First-principles data

Within r²SCAN+rVV10, the (311) surface of SnGe7 [P-43m] is found to have a surface energy σ of 1.1 J m-2.
Within r²SCAN+rVV10, the (001) BiSe2 surface [C2/m] is found to have a surface energy σ of 0.3 J m-2.
The (121) surface of Ta4Ga2C [Pbam] was studied in DFT (r2SCAN), where its surface energy σ equals 2.5 J m-2.
The (10-10) surface of 8H-SiC [P63mc] was studied in DFT (r2SCAN), where its surface energy σ equals 3.8 J m-2. Experimentally, SiC (phase not stated) has a mean surface energy of 2.8 J/m² (ceramic).
Within r²SCAN+rVV10, the (100) InF surface [Pbcm] is found to have a surface energy σ of 0.2 J m-2.
Within r²SCAN+rVV10, the (100) PbS surface [Pnma] is found to have a surface energy σ of 0.3 J m-2.
Within DFT (r2SCAN), the (110) L12 TiPd3 surface is found to have a surface energy σ of 2.1 J m-2.
Within DFT (r2SCAN), the (231) TiOsGe surface [Ima2] is found to have a surface energy σ of 1.9 J m-2.